Computed values

DFT-r2SCAN run on SnZn4Ag3Sr2 (#115), neutral silver-site vacancy (VAg) (4-fold site), 30-atom cell, from the pure elements finished: E_form = 0.51 eV
DFT-PBEsol run on La5Sn3Br (P63/mcm), neutral Sn vacancy, 36-atom cell, from the pure elements finished: E_form = 2.99 eV
r2SCAN+rVV10 run on Co2YBGe (#107) finished: formation energy = -0.51 eV/atom
MACE-MPA-0 (machine-learned potential) run on ordered Cd0.5Zn0.5Te (#160), neutral native tellurium interstitial (Te_i), under -3% of biaxial strain in the (0001) plane ({111} on the underlying cubic axes), 28-atom cell, from the pure elements finished: E_form = 1.82 eV
rVV10 run on W3TaS5Se3 (#6), neutral sulfur-site vacancy (VS) (site 2 of 5), 24-atom cell, from the pure elements finished: E_form = 3.51 eV
DFT-PBEsol run on Cu3Mg3Ca(0001) slab (#176), 6.3 Å film finished: surface energy γ = 1.01 J/m2
DFT-r2SCAN run on Au2Zr (#139) finished: DOS within ~0.2 eV of EF = 0.551 states/eV per atom, avg. Fermi velocity vF = 2.573 10⁵ m/s
DFT-PBEsol run on VCu3SSe3 (#160) finished: bulk modulus = 44 GPa
PET-OMat-S (machine-learned potential) run on Sn2CaTe3 (#71) finished: average volume per atom = 33.2 Å3/atom
PET-OMat-S (machine-learned potential) run on CuAlTe2, neutral Te vacancy (site 1 of 2) in a sheet, 36-atom cell, from the pure elements finished: E_form = 1.39 eV
DFT-r2SCAN run on Cs2Cd2AsBi (P4mm) finished: lattice constant a = 4.874 Å, length of lattice vector c = 8.960 Å
DFT-r2SCAN run on RhCaP(110) slab (#109), 10.2 Å film finished: ⟨dNN⟩ = 2.485 Å, vertical distance between the film's topmost and bottommost nuclei = 8.698 Å, minimum nearest-neighbour distance = 2.195 Å